[DFT (PBEsol)] Zr2CdC (Cmcm): theoretical band gap E_g = 0.0 eV
[r2SCAN meta-GGA] Y₂Cr₂In (Cmmm, #65): theoretical band gap E_g = 0.0 eV